amorphous indium gallium zinc oxide with an atomic ratio of In:Ga:Zn = 1:1:2, O atom (neighbours Ga at 1.86 Å (which has 4 O), Zn at 1.96 Å (4 O), In at 2.08 Å (6 O)), defect-free cell from quench 4, reconstructed into a lower-energy geometry, 1 eV spectral smearing, energy scale anchored to the experimental peak of ZnO by LAK with a full core hole on r²SCAN geometries (remark: such values missed their lab check; a learned potential made the glass) -> O K-edge XANES onset energy at σ = 0.25 Mb 532.12 eV, intensity-weighted mean energy of the O K-edge absorption (528–548 eV) 538.32 eV, O K-edge NEXAFS peak energy (sole peak) 535.3 eV
amorphous In-Zn-O with In:Zn = 1:3, O atom (neighbours Zn at 1.94 Å (which has 4 O), Zn at 1.96 Å (4 O), Zn at 1.99 Å (5 O), Zn at 2.32 Å (5 O)), non-defective cell, melt-quench realization 4, spectrum broadened by 1 eV, photon energies calibrated using the experimental ZnO peak by r²SCAN with half a core hole (remark: such values missed their lab check; a learned potential made the glass) -> O K-edge XANES onset energy at σ = 0.25 Mb 531.56 eV, intensity-weighted mean energy of the O K-edge absorption (528–548 eV) 538.72 eV, E_peak (O K-edge XAS, peak 1 of 2) 534.5 eV, O K-edge NEXAFS peak energy (2nd peak out of 2) 542.9 eV
amorphous In-Ga-O with In:Ga = 3:1, O atom (neighbours Ga at 1.91 Å (which has 5 O), In at 2.09 Å (5 O), In at 2.35 Å (6 O), In at 2.40 Å (6 O); 2.88 Å from the defect) at an O vacancy (charge +2; the missing O was bonded to 2 In and 1 Ga; nearest metals In at 2.1 Å, Ga at 2.4 Å, In at 2.8 Å, In at 3.1 Å and In at 3.5 Å), spectrum broadened by 1 eV, photon energies calibrated using the experimental ZnO peak by LAK with a full core hole on r²SCAN geometries (remark: such values missed their lab check; a learned potential made the glass; includes a lasting rearrangement of the glass) -> O K-edge XANES onset energy at σ = 0.25 Mb 531.66 eV, intensity-weighted mean energy of the O K-edge absorption (528–548 eV) 538.27 eV, E_peak (O K-edge XAS, peak 1 of 5) 533.4 eV, O K-edge NEXAFS peak energy (2nd peak out of 5) 535.1 eV, O K-edge XANES peak position (peak 3 of 5) 538.6 eV, photon energy of the 4th of 5 absorption maxima at the oxygen K edge 542.1 eV
amorphous Ga2O3, O atom (of a hydroxyl; neighbours Ga at 1.89 Å (which has 4 O), Ga at 1.99 Å (5 O); H at 0.985 Å; 0.98 Å from the defect) at interstitial H (charge +1; as a hydroxyl; nearest metals Ga at 2.4 Å, Ga at 2.5 Å, Ga at 2.8 Å, Ga at 3.3 Å and Ga at 3.3 Å), 1 eV broadening, energy scale calibrated to ZnO's measured peak by r²SCAN with half a core hole (remark: such values missed their lab check; a learned potential made the glass; includes a lasting rearrangement of the glass) -> O K-edge XANES onset energy at σ = 0.25 Mb 534.74 eV, intensity-weighted mean energy of the O K-edge absorption (528–548 eV) 540.67 eV, O K-edge NEXAFS peak energy (sole peak) 540.1 eV
amorphous indium gallium zinc oxide with an atomic ratio of In:Ga:Zn = 2:1:1, O atom (neighbours Ga at 1.96 Å (which has 5 O), In at 2.03 Å (5 O), In at 2.18 Å (5 O), In at 2.35 Å (6 O)), non-defective cell, melt-quench realization 1, spectrum broadened by 1 eV, photon energies calibrated using the experimental ZnO peak by r²SCAN with half a core hole (remark: such values missed their lab check; a learned potential made the glass) -> O K-edge XANES onset energy at σ = 0.25 Mb 531.66 eV, intensity-weighted mean energy of the O K-edge absorption (528–548 eV) 538.78 eV, E_peak (O K-edge XAS, peak 1 of 4) 533.1 eV, O K-edge NEXAFS peak energy (2nd peak out of 4) 536.8 eV, O K-edge XANES peak position (peak 3 of 4) 538.8 eV, photon energy of the 4th of 4 absorption maxima at the oxygen K edge 542.9 eV
amorphous InGaZnO4, O atom (neighbours Zn at 1.95 Å (which has 5 O), In at 2.07 Å (5 O), In at 2.08 Å (6 O)), non-defective cell, melt-quench realization 7, spectrum broadened by 1 eV, photon energies calibrated using the experimental ZnO peak by r²SCAN with a full core hole (remark: such values missed their lab check; a learned potential made the glass) -> O K-edge XANES onset energy at σ = 0.25 Mb 531.11 eV, intensity-weighted mean energy of the O K-edge absorption (528–548 eV) 538.30 eV, E_peak (O K-edge XAS, peak 1 of 5) 533.3 eV, O K-edge NEXAFS peak energy (2nd peak out of 5) 534.9 eV, O K-edge XANES peak position (peak 3 of 5) 538.6 eV, photon energy of the 4th of 5 absorption maxima at the oxygen K edge 540.9 eV
amorphous indium gallium zinc oxide with an atomic ratio of In:Ga:Zn = 1:3:2, O atom (neighbours Ga at 1.88 Å (which has 4 O), Ga at 1.91 Å (4 O), Ga at 1.96 Å (5 O)), non-defective cell, melt-quench realization 4, spectrum broadened by 1 eV, photon energies calibrated using the experimental ZnO peak by LAK with a full core hole on r²SCAN geometries (remark: such values missed their lab check; a learned potential made the glass) -> O K-edge XANES onset energy at σ = 0.25 Mb 532.77 eV, intensity-weighted mean energy of the O K-edge absorption (528–548 eV) 538.86 eV, E_peak (O K-edge XAS, peak 1 of 3) 534.3 eV, O K-edge NEXAFS peak energy (2nd peak out of 3) 538.5 eV, O K-edge XANES peak position (peak 3 of 3) 544.5 eV
amorphous indium gallium zinc oxide with an atomic ratio of In:Ga:Zn = 5:1:3, O atom (of a hydroxyl; neighbours Zn at 2.03 Å (which has 4 O), In at 2.36 Å (6 O), In at 2.39 Å (6 O); H at 0.969 Å; 0.97 Å from the defect) at interstitial H (charge +1; as a hydroxyl; nearest metals Zn at 2.4 Å, In at 2.7 Å, Ga at 2.8 Å, In at 2.8 Å and Zn at 3.0 Å), spectrum broadened by 1 eV, photon energies calibrated using the experimental ZnO peak by r²SCAN with a full core hole (remark: such values missed their lab check; a learned potential made the glass) -> O K-edge XANES onset energy at σ = 0.25 Mb 533.30 eV, intensity-weighted mean energy of the O K-edge absorption (528–548 eV) 538.85 eV, E_peak (O K-edge XAS, peak 1 of 2) 535.4 eV, O K-edge NEXAFS peak energy (2nd peak out of 2) 539.8 eV
amorphous In-Ga oxide (In:Ga = 1:1), O atom (of those within 4 Å) whose 1s level changes most at an O vacancy (charge +2) by LAK with a full core hole on r²SCAN geometries (remark: such values missed their lab check; a learned potential made the glass; some sites include a lasting rearrangement of the glass) -> O K-edge onset (σ = 0.25 Mb, 1 eV broadening, calibrated to expt. ZnO peak, avg. of 16 sites) 531.92 eV, photon energy at which the O K-edge absorption cross-section rises to 0.25 Mb (lowest of 16 sites, 1 eV broadening, calibrated on the experimental ZnO peak) 530.93 eV, maximum O K-edge absorption onset over 16 sites (cross-section threshold 0.25 Mb, 1 eV broadening, calibrated to the measured ZnO peak) 532.55 eV, 1σ width of the distribution of O K-edge absorption onset energies over 16 sites 0.46 eV, O K-edge absorption onset averaged over the 4 sites bonded to 2 In and 1 Ga (0.25 Mb threshold, 1 eV broadening, calibrated to the measured ZnO peak) 531.64 eV, O K-edge absorption onset averaged over the 6 sites bonded to 1 In and 2 Ga (0.25 Mb threshold, 1 eV broadening, calibrated to the measured ZnO peak) 532.19 eV
amorphous indium gallium zinc oxide with an atomic ratio of In:Ga:Zn = 3:1:1, O atom (neighbours Ga at 1.99 Å (which has 5 O), In at 2.11 Å (6 O), In at 2.15 Å (6 O), In at 2.24 Å (6 O)), non-defective cell, melt-quench realization 4, spectrum broadened by 1 eV, photon energies calibrated using the experimental ZnO peak by r²SCAN with half a core hole (remark: such values missed their lab check; a learned potential made the glass) -> O K-edge XANES onset energy at σ = 0.25 Mb 532.34 eV, intensity-weighted mean energy of the O K-edge absorption (528–548 eV) 538.75 eV, E_peak (O K-edge XAS, peak 1 of 2) 534.5 eV, O K-edge NEXAFS peak energy (2nd peak out of 2) 539.7 eV
amorphous indium gallium zinc oxide with an atomic ratio of In:Ga:Zn = 1:3:6, O atom (neighbours Ga at 1.86 Å (which has 4 O), Zn at 1.95 Å (4 O), Zn at 2.00 Å (3 O), Zn at 2.24 Å (4 O); 2.69 Å from the defect) at an O vacancy (charge 0; the missing O was bonded to 4 Zn; nearest metals Zn at 1.6 Å, Zn at 1.7 Å, Zn at 1.8 Å, Zn at 1.9 Å and Zn at 2.7 Å), spectrum broadened by 1 eV, photon energies calibrated using the experimental ZnO peak by r²SCAN with a full core hole (remark: such values missed their lab check; a learned potential made the glass) -> O K-edge XANES onset energy at σ = 0.25 Mb 532.16 eV, intensity-weighted mean energy of the O K-edge absorption (528–548 eV) 538.52 eV, E_peak (O K-edge XAS, peak 1 of 3) 534.8 eV, O K-edge NEXAFS peak energy (2nd peak out of 3) 538.1 eV, O K-edge XANES peak position (peak 3 of 3) 542.7 eV
amorphous In-Zn oxide (In:Zn = 1:1), O atom (neighbours Zn at 1.91 Å (which has 5 O), In at 2.16 Å (6 O), In at 2.21 Å (6 O), In at 2.26 Å (6 O)), defect-free, quenched sample 4, 1 eV broadening, energy scale calibrated to ZnO's measured peak by r²SCAN with half a core hole (remark: such values missed their lab check; a learned potential made the glass) -> O K-edge XANES onset energy at σ = 0.25 Mb 531.41 eV, intensity-weighted mean energy of the O K-edge absorption (528–548 eV) 538.55 eV, E_peak (O K-edge XAS, peak 1 of 2) 533.7 eV, O K-edge NEXAFS peak energy (2nd peak out of 2) 539.1 eV
amorphous indium gallium zinc oxide with an atomic ratio of In:Ga:Zn = 4:2:3, O atom (neighbours Ga at 1.80 Å (which has 4 O), Ga at 1.83 Å (4 O), In at 2.17 Å (6 O)), non-defective cell, melt-quench realization 2, spectrum broadened by 1 eV, photon energies calibrated using the experimental ZnO peak by LAK with a full core hole on r²SCAN geometries (remark: such values missed their lab check; a learned potential made the glass) -> O K-edge XANES onset energy at σ = 0.25 Mb 532.76 eV, intensity-weighted mean energy of the O K-edge absorption (528–548 eV) 538.86 eV, E_peak (O K-edge XAS, peak 1 of 3) 534.7 eV, O K-edge NEXAFS peak energy (2nd peak out of 3) 538.4 eV, O K-edge XANES peak position (peak 3 of 3) 546.8 eV
amorphous indium gallium zinc oxide with an atomic ratio of In:Ga:Zn = 5:1:6, O atom (neighbours Zn at 1.96 Å (which has 3 O), Zn at 1.97 Å (4 O), In at 2.11 Å (5 O), In at 2.16 Å (5 O); 2.71 Å from the defect) at an O vacancy (charge 0; the missing O was bonded to 2 In and 2 Zn; nearest metals Zn at 1.7 Å, In at 1.8 Å, In at 2.0 Å, Zn at 2.4 Å and Zn at 3.1 Å), spectrum broadened by 1 eV, photon energies calibrated using the experimental ZnO peak by r²SCAN with a full core hole (remark: such values missed their lab check; a learned potential made the glass) -> O K-edge XANES onset energy at σ = 0.25 Mb 532.24 eV, intensity-weighted mean energy of the O K-edge absorption (528–548 eV) 538.32 eV, E_peak (O K-edge XAS, peak 1 of 4) 533.8 eV, O K-edge NEXAFS peak energy (2nd peak out of 4) 536.5 eV, O K-edge XANES peak position (peak 3 of 4) 541.3 eV, photon energy of the 4th of 4 absorption maxima at the oxygen K edge 546.4 eV
amorphous indium gallium zinc oxide with an atomic ratio of In:Ga:Zn = 10:1:1, O atom (neighbours Ga at 1.83 Å (which has 4 O), In at 2.11 Å (5 O), In at 2.14 Å (6 O)), non-defective cell, melt-quench realization 4, spectrum broadened by 1 eV, photon energies calibrated using the experimental ZnO peak by r²SCAN with a full core hole (remark: such values missed their lab check; a learned potential made the glass) -> O K-edge XANES onset energy at σ = 0.25 Mb 531.81 eV, intensity-weighted mean energy of the O K-edge absorption (528–548 eV) 538.32 eV, E_peak (O K-edge XAS, peak 1 of 3) 533.9 eV, O K-edge NEXAFS peak energy (2nd peak out of 3) 536.9 eV, O K-edge XANES peak position (peak 3 of 3) 539.8 eV
amorphous In-Ga-Zn oxide (In:Ga:Zn = 1:2:1), O atom (of a hydroxyl; neighbours Ga at 1.90 Å (which has 4 O), Ga at 1.97 Å (5 O); H at 0.971 Å; 0.97 Å from the defect) at interstitial H (charge +1; as a hydroxyl; nearest metals Ga at 2.4 Å, Ga at 2.4 Å, Zn at 2.4 Å, Ga at 2.7 Å and Zn at 2.8 Å), 1 eV broadening, energy scale calibrated to ZnO's measured peak by r²SCAN with half a core hole (remark: such values missed their lab check; a learned potential made the glass) -> O K-edge XANES onset energy at σ = 0.25 Mb 534.74 eV, intensity-weighted mean energy of the O K-edge absorption (528–548 eV) 540.23 eV, O K-edge NEXAFS peak energy (sole peak) 537.8 eV
amorphous indium gallium zinc oxide with an atomic ratio of In:Ga:Zn = 1:1:4, O atom (neighbours Zn at 1.92 Å (which has 4 O), Zn at 1.95 Å (4 O), In at 2.15 Å (6 O); 2.3 Å from the defect) at an O vacancy (charge +2; the missing O was bonded to 2 In, 1 Ga and 1 Zn; nearest metals In at 1.9 Å, Zn at 2.0 Å, Ga at 2.4 Å, In at 2.6 Å and Zn at 3.2 Å), spectrum broadened by 1 eV, photon energies calibrated using the experimental ZnO peak by r²SCAN with a full core hole (remark: such values missed their lab check; a learned potential made the glass) -> O K-edge XANES onset energy at σ = 0.25 Mb 531.46 eV, intensity-weighted mean energy of the O K-edge absorption (528–548 eV) 538.34 eV, E_peak (O K-edge XAS, peak 1 of 2) 533.2 eV, O K-edge NEXAFS peak energy (2nd peak out of 2) 541.8 eV
amorphous In2O3, mean spectrum of 8 random O atoms, non-defective cell, melt-quench realization 1, spectrum broadened by 1 eV, photon energies calibrated using the experimental ZnO peak by r²SCAN with a full core hole (remark: such values missed their lab check; a learned potential made the glass) -> O K-edge XANES onset energy at σ = 0.25 Mb 531.62 eV, intensity-weighted mean energy of the O K-edge absorption (528–548 eV) 538.10 eV, E_peak (O K-edge XAS, peak 1 of 2) 533.4 eV, O K-edge NEXAFS peak energy (2nd peak out of 2) 538.0 eV
amorphous In-Ga-Zn oxide (In:Ga:Zn = 3:1:2), O atom (neighbours Zn at 1.90 Å (which has 4 O), Zn at 2.03 Å (5 O), In at 2.19 Å (5 O), In at 2.29 Å (5 O)), defect-free, quenched sample 1, 1 eV broadening, energy scale calibrated to ZnO's measured peak by LAK with a full core hole on r²SCAN geometries (remark: such values missed their lab check; a learned potential made the glass) -> O K-edge XANES onset energy at σ = 0.25 Mb 531.46 eV, intensity-weighted mean energy of the O K-edge absorption (528–548 eV) 538.45 eV, E_peak (O K-edge XAS, peak 1 of 2) 533.0 eV, O K-edge NEXAFS peak energy (2nd peak out of 2) 538.3 eV
amorphous In-Ga-Zn oxide (In:Ga:Zn = 4:1:1), O atom (neighbours Ga at 1.90 Å (which has 5 O), In at 2.12 Å (5 O), In at 2.17 Å (5 O), In at 2.35 Å (5 O); 3.16 Å from the defect) at an O vacancy (charge +2; the missing O was bonded to 2 In and 2 Zn; nearest metals In at 2.0 Å, Zn at 2.4 Å, In at 2.7 Å, Zn at 2.8 Å and In at 3.4 Å), 1 eV broadening, energy scale calibrated to ZnO's measured peak by r²SCAN with half a core hole (remark: such values missed their lab check; a learned potential made the glass; includes a lasting rearrangement of the glass) -> O K-edge XANES onset energy at σ = 0.25 Mb 531.59 eV, intensity-weighted mean energy of the O K-edge absorption (528–548 eV) 538.70 eV, E_peak (O K-edge XAS, peak 1 of 3) 534.5 eV, O K-edge NEXAFS peak energy (2nd peak out of 3) 537.9 eV, O K-edge XANES peak position (peak 3 of 3) 540.8 eV